DFT results

transition-state theory on HSE06-D3(BJ)//r²SCAN+rVV10 predicts that the reaction Ru(tmm)(CO)3 → Ru(tmm)(CO)2* + CO (Ru(tmm)(CO)3 = tricarbonyl(trimethylenemethane)ruthenium) on a-HfO<sub>2</sub> with 6.7 F/nm² (surface cell area 1.19 nm², p = 10 Pa) (remark: r2SCAN+rVV10 missed its lab check on sticking probabilities; one patch of a glass that a learned potential made; the slab has a lower form) has a Arrhenius activation energy of the reaction from the adsorbed state (250 °C) of 1.91 eV, a log10 of the rate constant of the reaction from the adsorbed state in s⁻¹ (250 °C) of -5.6, a log10 of the reverse rate constant in s⁻¹ (250 °C) of 11.4 and a log10 of the reaction probability per collision (250 °C) of -13.3.